{"formula": "FeAlGa", "sg": "Fdd2", "xc": "SevenNet-0 (machine-learned potential)", "ΔHf [eV/atom]": -0.24}